DFT results

1. TiN (Fm-3m), P_i center, ground-state site, kick-out geometry with P on the N site, P neighbors: 6 Ti and 2 N, matrix N shifted off-lattice: r2SCAN P Bader charge -1.45 e, Bader atomic volume of phosphorus 16.6 Å³
2. P at an W site in a-W50Si20N30, averaged over sites: r2SCAN (remark: a learned potential made the glass) q_Bader(P) 0.56 e, V_Bader(P) 12.2 Å³, atomic magnetic moment of P 0 μ_B, NN distance around P 1.74 angstrom
3. OH-terminated amorphous SiO2 (4.1 OH nm⁻²), P atom (in ClP; bonded to Cl, and to 2 O of the surface) of the adsorbed product of the step O-H* + O-PCl2* → (O)2PCl* + HCl (earlier: PCl3 binds at O-H and loses Cl as HCl), surface coverage 0.69 nm⁻²: r2SCAN on r2SCAN+rVV10 geometries (remark: one small patch, and a learned potential made the glass; the surface is metastable, as it has a lower form; the product may have lower forms) P Bader charge (ground state) 2.09 e, q_Bader(P) with the core hole (hole charge included) 1.93 e, gain in QTAIM electron population of the adsorbate due to the core hole (exaggerates the charge transfer) 0.69
4. GaP, O_P-O_P associate, in the q = -2 charge state: r2SCAN P Bader charge (one atom, 4.7 Å from the defect center) -0.79 e, P Bader charge (one atom, 4.9 Å from the defect center) -0.78 e, P Bader charge (one atom, 5.1 Å from the defect center) -0.81 e, Ga Bader charge (one atom, 5.1 Å from the defect center) 0.78 e, P Bader charge (one atom, 5.2 Å from the defect center) -0.81 e, P Bader charge (one atom, 5.7 Å from the defect center) -0.81 e
5. zinc-blende CdTe (F-43m), In on Cd's site next to P on Te's site, charge 0, atom: P with 1 In at 2.51 Å and 3 Cd at 2.55 Å, part of the defect: r2SCAN net Bader charge on P in the ground state -0.80 e